Calculated properties

crystal  symmetry  theory  remark  enthalpy of mixing ΔH_mix from the P6/mmm end members MnCoGe2 and MnIrGe2 [meV per atom]
manganese cobalt iridium germanide (Mn3Co2IrGe6)  #65  r2SCAN meta-GGA  doubtful: it includes the strain energy of another functional's geometry  -22.98